[PBEsol] beryllium magnesium sulfide BeMg₃S₄ (space group I4̄2m): hole mass (harmonic mean over directions) = 0.626 m_e, shear modulus (Hill average) = 24.47 GPa, Young's modulus (Hill average) = 65.37 GPa, elastic constant C11 = 87.34 GPa, elastic constant C12 = 55.71 GPa
[rev-vdW-DF2] beta-SnSe, +2% strain along [001], no Poisson relaxation: hole mass (harmonic mean over directions) = 0.086 m_e, energy relative to the unstrained cell = 2.407 meV/atom, uniaxial stress, positive in tension = 1.457 GPa; vs lab value: unstrained SnSe (orthorhombic, distorted NaCl, Pnma): hole mass = 0.15 m_e